## HfGeSn4N8 (Pm)
DFT (PBEsol) results
ΔH_mix relative to GeSn2N4 (P21/m) and HfSn2N4 (P21/m): 26.25 meV atom⁻¹